Simulation summary

Calculations on a 4-layer WS2 slab with the stacking sequence AbA CaC BcB CbC (stacking order: bottom → top, anions: uppercase) with r2SCAN+rVV10 yield a cell parameter a (kept at the isolated-layer value) of 3.173 Å.
Calculations on a 5-layer MoS2 slab with the stacking sequence AbA-BcB-CaC-AbA-BcB (stacking order: bottom → top, anions: uppercase) with r2SCAN+rVV10 yield a cell parameter a (kept at the isolated-layer value) of 3.171 Å, a dipole potential step (upper vacuum relative to lower vacuum) of -223.6 mV and an out-of-plane 2D polarisation (positive upwards) of -1.980 pC/m.
With LDA, we obtain for a 5-layer stack of BN in Ab Ba Cb Bc Cb stacking (stacking order: bottom → top, anions: uppercase) (remark: not checked against measurements) a cell parameter a (kept at the isolated-layer value) of 2.489 Å, a dipole potential step (upper vacuum relative to lower vacuum) of -150.1 mV and an out-of-plane 2D polarisation (positive upwards) of -1.329 pC/m.